formula & space group & case & theory & remark & result \\
\hline
Cu6ZnGe & P-6m2 & -0.8% biaxial strain in the (0001) plane & PBEsol & - & density of states within about 0.2 eV of the Fermi energy 0.296 states/eV per atom; energy relative to the unstrained structure 1.471 meV/atom; average in-plane normal stress (+ tensile, − compressive) -2.415 GPa \\
CdHgTe2 & P3m1 & -1% uniaxial strain along [11-20] & PBEsol & without LO-TO splitting & highest-frequency Γ mode without LO–TO splitting 145 cm⁻¹ \\
Mg4CuSe5 & I4/mmm & +1.5% biaxial strain in the (001) plane & PET-OMat-S (machine-learned potential) & - & energy relative to the unstrained structure 3.510 meV/atom; average in-plane normal stress (+ tensile, − compressive) 1.796 GPa \\
Ti2TaMoAl12 & P4/mmm & - & PBE & - & calculated band gap 0.0 eV \\